Crystal, Case, Theory, Remark, ΔEB(C 1s) vs. gas-phase Sn[N(CH3)2]4 (C bonded to 3 H and N) [eV]
"SiO2(101) (α-cristobalite, single SiOH: 4.9 nm⁻²)", "C atom (in C6H18N3Sn; bonded to 3 H and N; one of 6 alike) of the adsorbed product of the step O-H* + Sn(NMe2)4 → O-Sn(NMe2)3* + HNMe2, coverage 0.61 × 10¹⁴ cm⁻²", HSE06 ΔSCF on r2SCAN+rVV10 geometries, not checked against measurements; the product may have lower forms, 0.46